Calculated properties

formula & symmetry & method & remark & energy of mixing from In3AlAs4 and Ga3AlAs4 in the Amm2 structure [meV/atom] \\
\hline
orthorhombic InGa2AlAs4 & Amm2, No. 38 & LDA & doubtful: it includes the strain energy of another functional's geometry & 13.15 \\